Simulation summary

RPBE//r²SCAN+rVV10 gives the etch step H2O2(g) → OH (on the site's neighbour Si) + OH (on the site's own Si), with the surface's Si-Si parted (the first reaction of H2O2 near the Si-O back bond of (*O)2(*SiH)SiH; O inserted in two of its back bonds) on Si(100)(2×1) with two H atoms per dimer (one on each Si) (lateral cell size: 1.18 nm²) (remark: not checked against measurements) an adsorption energy before reaction (negative if bound) of 0.16 eV and a reaction energy (from the separated reactants to the product) of -5.09 eV.
r²SCAN+rVV10 gives the etch step (*O)2GeF2 + H2O(g) → (*O)GeF2(OH) + *OH (H2O breaking the Ge-O back bond; once the site has reacted with 1 HF; Ge in place of the reacting Si atom) on OH-terminated SiO₂(101) (α-cristobalite, single silanols, 4.9 OH nm⁻²) (lateral cell size: 1.63 nm²) (remark: not checked against measurements) an adsorption energy before reaction (negative if bound) of -0.66 eV, a reaction energy (from the separated reactants to the product) of -0.18 eV and a reaction energy (from the separated reactants to the product, at the best site found) of -0.37 eV.